| Crystal | Space group | Method | Remark | Top optical phonon [cm⁻¹] |
|---|---|---|---|---|
| CaLaMnNbO6 | #7 | r2SCAN+U | without LO-TO splitting | 727 |
| Na2MnGe2Se6 | I4/mcm | r2SCAN+rVV10 | without LO-TO splitting | 313 |
| Mn2Ta2O7 | #12 | r2SCAN+U | without LO-TO splitting | 926 |
| magnesium selenate | #63 | DFT-r2SCAN | without LO-TO splitting | 969 |
| Ge2SiSe4 | #14 | r2SCAN+rVV10 | without LO-TO splitting | 444 |
| Ag6SiO4(SO4) | #141 | DFT-r2SCAN | without LO-TO splitting | 1091 |
| NaFeF3 | Cmcm | r2SCAN+U | without LO-TO splitting | 468 |
| ZnH2Cl2 | P42/mmc | r2SCAN+rVV10 | At 298 K the displacement of H is too large for harmonic theory to hold; without LO-TO splitting | 4394 |
| PbUO4 | Pbcm | DFT-r2SCAN | without LO-TO splitting | 743 |
| CuPtF6 | #9 | DFT-r2SCAN | without LO-TO splitting | 623 |
| BaNi2P4 | #71 | DFT-r2SCAN | without LO-TO splitting | 457 |
| olivine Mn2GeS4 | - | DFT-r2SCAN | without LO-TO splitting | 417 |
| aragonite-type neodymium orthoborate | - | DFT-r2SCAN | without LO-TO splitting | 1401 |
| HgSbP | #156 | r2SCAN+rVV10 | without LO-TO splitting | 268 |
| Ca3ZnON2 | #123 | DFT-r2SCAN | without LO-TO splitting | 699 |
| ZnBeTe2 | #31 | r2SCAN+rVV10 | without LO-TO splitting | 456 |